[r²SCAN] CdInPSe [R3m], (112̄0) surface, film thickness 4.2 Å: ionization energy = 5.83 eV
[HISS] CaMg₂PBi [P3m1], (112̄0) surface, film thickness 6.7 Å: ionization energy = 4.80 eV
[vdW-DF-C09] RbLuO₂ [P6₃/mmc], (112̄0) surface, film thickness 6.8 Å: ionization energy = 2.67 eV
[OFR2] MgZn₄S₄Te [R3m], (112̄0) surface, film thickness 5.9 Å: ionization energy = 5.64 eV